DFT results

According to r2SCAN, monoclinic CsGe8H [#11] has a mean atomic volume of 23.7 Å³ per atom.